Hf5Co4Rh (P4/mmm) | r2SCAN meta-GGA | volume scaling exponent of the magnetic moment: 1.50 | K: 158 GPa
C10H14O3S2 (P21) | r2SCAN + SOC | spin-orbit-induced spin splitting in the valence band: 0.00 meV | conduction-band spin splitting: 1 meV
CaLa2SnN (P4/mmm) | r2SCAN+rVV10 | compression modulus: 73 GPa
ZrRh4Zn2Ge (P4/mmm) | r2SCAN meta-GGA | electron occupation of the 4d subshell per zirconium atom: 3.0 | barycentre of the filled part of the Zr 4d band referenced to the Fermi energy: -3.35 eV | electron occupation of the 4d subshell per rhodium atom: 8.5 | barycentre of the filled part of the Rh 4d band referenced to the Fermi energy: -2.98 eV | electron occupation of the 3d subshell per zinc atom: 10 | barycentre of the filled part of the Zn 3d band referenced to the Fermi energy: -7.58 eV
CdAl4Sb4S (R3m), 121Sb Mössbauer spectrum | r2SCAN+rVV10 | ⟨δ⟩ relative to InSb: 1.49 mm/s
Rb3PbMn2Br9 (P-3m1) | HSE06 hybrid DFT | calculated band-gap energy: 3.6 eV
LiTlHg2I6 (R-3) | r2SCAN+rVV10 | frequency of the uppermost I NQR line: 266 MHz
C12H21N2NaS (P-1) | HSE06 hybrid DFT | calculated band-gap energy: 4.0 eV
USeF (P-6m2) | r2SCAN meta-GGA | minimum U–F interatomic distance: 2.41 angstrom | minimum U–Se interatomic distance: 3.15 angstrom
Li2Mn3RhO8 (C2/m) | HSE06 hybrid DFT | calculated band-gap energy: 1.7 eV
Sc2ZrGaN (P4/mmm) | r2SCAN meta-GGA | formation energy from the elements: -1.2 eV per atom
Sc5Mg2RuIr2 (P4/mbm) | r2SCAN meta-GGA | real part of the dielectric function at 633 nm: -4.9 | imaginary part of the dielectric function at 633 nm: 19